DFT results

DFT-r2SCAN run on RuSrP (P4/nmm), (1 0 0) surface plane, 4.0 Å slab finished: average nearest-neighbour interatomic distance = 2.516 Å, separation of the film's two opposite outermost atomic planes = 2.656 Å, min. internuclear distance = 2.238 Å
DFT-PBEsol run on BiMgCs (P4/nmm), (1 0 0) surface plane, 5.0 Å slab finished: average nearest-neighbour interatomic distance = 3.157 Å, separation of the film's two opposite outermost atomic planes = 3.931 Å, min. internuclear distance = 2.881 Å
DFT-HSE06 run on LaCuS2 (Pnma), (100) surface, 7.2 Å film finished: average nearest-neighbour interatomic distance = 2.424 Å, separation of the film's two opposite outermost atomic planes = 5.668 Å, min. internuclear distance = 2.308 Å
DFT-r2SCAN run on WCo2Ni (I4/mmm), (100) surface, 3.6 Å film finished: average nearest-neighbour interatomic distance = 2.416 Å, separation of the film's two opposite outermost atomic planes = 1.948 Å, min. internuclear distance = 2.411 Å
DFT-r2SCAN run on SnZnRh (F4̄3m), (1 1 0) surface plane, 6.4 Å slab finished: average nearest-neighbour interatomic distance = 2.581 Å, separation of the film's two opposite outermost atomic planes = 4.301 Å, min. internuclear distance = 2.553 Å
HSE06+D3 run on Sb2OSSe (C2/m), sheet, 2 layers finished: average nearest-neighbour interatomic distance = 2.295 Å, height difference Δz between the highest and lowest atoms = 9.100 Å, average interlayer spacing = 5.508 Å
DFT-r2SCAN run on Ag₂Pd₅Zr (I4/mmm), (1 0 0) surface plane, 10.1 Å slab finished: average nearest-neighbour interatomic distance = 2.740 Å, separation of the film's two opposite outermost atomic planes = 8.296 Å, min. internuclear distance = 2.671 Å
DFT-HSE06 run on SnCdCl₆ (R3̄), (112̄0) surface plane, 9.4 Å slab finished: average nearest-neighbour interatomic distance = 2.398 Å, separation of the film's two opposite outermost atomic planes = 9.832 Å, min. internuclear distance = 2.297 Å